* Pd5Mn2Sb [I4/mmm]: PBEsol (remark: not the ground state) magnetic moment per atom 1.1 μ_B/atom
* Ti2ReIr2CoAl2 [P-4m2, No. 115]: r²SCAN magnetic moment per atom 0.1 μ_B/atom
* BiMnF6 [R-3, No. 148]: r²SCAN magnetic moment per atom 0.5 μ_B/atom
* Li2NiBr5 [Cm, No. 8], ε_biax = -1.6% in the (010) plane: HSE12 magnetic moment per atom 0.0 μ_B/atom